Calculated properties

| Crystal | Space group | Case | Theory | Remark | Calculated band gap [eV] | experiment |
|---|---|---|---|---|---|---|
| Rb3Ta5O14 | P-62m, #189 | - | HSE06 | - | 3.77 | - |
| BaThS3 | Cmcm, #63 | - | HSE06 | - | 2.79 | - |
| ZnMoO4 | Cmcm, #63 | - | r²SCAN | - | 4.01 | ZnMoO4 (wolframite, P2/c): band gap 3.22 eV |
| SrB2O4 | P2_1/c, #14 | - | HSE06 | - | 8.03 | - |
| Ga16RhSn6SbO40 | P1, #1 | start: r²SCAN | GW (G0W0@r2SCAN) | - | 2.02 | - |
| YAlO3 | Pnma | start: r²SCAN | GW (G0W0@r2SCAN) | - | 8.37 | - |
| RuW2Se4 | P-1 | - | HSE06 | - | 0.99 | - |
| Na2Ge2Se5 | Pna2_1, #33 | - | DD-RSH-CAM with spin-orbit coupling | - | 2.97 | - |
| Nb6Si2O11 | R-3m, #166 | - | HSE06 | - | 0.78 | - |
| Na2BiCu4O8 | P2_1/m, #11 | - | r²SCAN | - | 0.00 | - |
| UO2(SeO3) | P2_1/m, #11 | - | HSE06 | - | 4.13 | - |
| PaAuIn | F-43m, #216 | - | r²SCAN | without spin-orbit coupling | 0.11 | - |
| BaLa2MgSe5 | I4/mcm | - | HSE06 | - | 1.66 | - |
| ordered Mg1.5Cd0.5RhCuSb2 | Pm, #6 | - | HSE06 | - | 0.00 | - |
| Li8Sr3Ca3CuP3N12 | P2_1, #4 | - | HSE06 | - | 3.11 | - |
| chalcopyrite CdSnAs2 | - | - | HSE06 | - | 0.27 | band gap 0.26 eV (chalcopyrite) |
| Cs8Hf2Zr2Ti11GeO35Te | P1, #1 | - | r2SCANh | - | 3.28 | - |
| MgGeS2 | R-3m, #166 | - | r2SCAN+rVV10 | - | 1.20 | - |
| K4IrCuSn9 | I4mm | - | r2SCAN+rVV10 | - | 0.53 | - |
| Al2Te2Se | Cc, #9 | - | HSE06 | - | 2.87 | - |
| KLa3Hf4Sb2Te2O24 | P-3, #147 | - | r²SCAN | - | 3.86 | - |
| Ga7Se10 | R32 | - | HSE06 | - | 2.55 | - |
| Sr3Zn2As2S2 | R-3m, #166 | - | HSE06 | - | 1.43 | - |
| LiBaMg3Te4I | P213 | - | r2SCAN+rVV10 | - | 3.00 | - |